Compound & Space group & Functional & Calculated E_gap [eV] \\
\hline
MgZn2SSe2 & P3m1 & r2SCAN0 & 1.8 \\